Simulation summary

Formula & Case & Theory & Shortest bond from adsorbate C to surface Ru [Å] & Shortest bond from adsorbate O to surface Ru [Å] & Largest change in C-O bond length on adsorption [Å] & Largest change in C-C bond length on adsorption [Å] & Largest change in C-H bond length on adsorption [Å] \\
\hline
benzaldehyde adsorbed on bare Ru(0001) & molecular adsorption, coverage 0.99 nm⁻² & r2SCAN+rVV10 & 2.13 & 2.19 & 0.153 & 0.065 & -0.022 \\